At the PET-OMat-S (machine-learned potential) level, YCo2P2 in I4/mmm shows a volume per atom of 13.8 Å³ per atom.

At the PBEsol level, cubic ordered NiSi0.5Ge0.5 in Fm-3m (external pressure of 4 GPa) shows a volume per atom of 11.6 Å³ per atom.

According to LDA, BaPbAg2Te2F2 in P4mm has a volume per atom of 22.1 Å³ per atom.

According to PBEsol, tetragonal Al1 Bi1 Hf1 Pt2 Zr1 in I-4 (under uniaxial strain of +1% in the [001] direction) has a volume per atom of 21.0 Å³ per atom.